Simulation summary

Within harmonic transition-state theory on RPBE//rev-vdW-DF2, the reaction CH2OH* → CHOH* + H* on Ir(100) (remark: the saddle is mainly another motion than the bond's breaking) is found to have a log10 k_fwd (s⁻¹) at 200 °C of 11.4, a log10 k_fwd (s⁻¹) at 300 °C of 11.8, a log10 k_fwd (s⁻¹) at 400 °C of 12.0 and a common logarithm of the rate constant of the back reaction in s⁻¹ per site, at 300 °C and unit coverages of 5.5.
Within PBE0-D3(BJ)/SMD//B3LYP-D4, aqueous-phase rupture of the Sn–O linkage by HF in a tin-oxo photoresist modeled as the cluster Sn(CH3)2(OH)-OSn(OH)2CH3 (3 additional explicit waters, etchant concentration 1 mol/L, via initial coordination of the entering group to the metal) (remark: this method missed its lab check; the change with temperature is unreliable; the metal has fewer neighbors than in many solids, so may react far more easily than its film; the metal may hold too few waters; ωB97M-V's barriers on metals are below measured ones; forms with a further bridge, which can be much lower, were left out) is found to have a log10(k_Eyring/s⁻¹) per bond at 80 °C with 1 mol/L etchant of 8.6.
the gas-phase protolysis TiCpCl3 + HCl → TiCl4 + CpH was studied in transition-state theory with Eckart tunneling on PBE0-D3(BJ)//ωB97X-D3(BJ) (remark: the same calculation in ωB97M-V missed its lab check on rates), where its log₁₀[k∞(100 °C)/(cm³ molec⁻¹ s⁻¹)] equals -32.3, its log₁₀[k∞(200 °C)/(cm³ molec⁻¹ s⁻¹)] equals -28.4, its log₁₀[k∞(300 °C)/(cm³ molec⁻¹ s⁻¹)] equals -25.9 and its log₁₀[k∞(400 °C)/(cm³ molec⁻¹ s⁻¹)] equals -24.0.
Within r2SCAN on HSE06 geometries, interstitial vanadium (V, which isn't a vacancy) in zinc-blende SiGe (space group F-43m) (an ordered alloy, charge 0, spin 1/2, about C3v symmetry, nucleus: V with 4 Si at 2.42 to 2.53 Å and 6 Ge at 2.78 to 2.85 Å, part of the defect and with the most spin) (remark: the ground state is unsure) is found to have a site spin magnetisation (Voronoi-cell integration) of 1.020 electrons.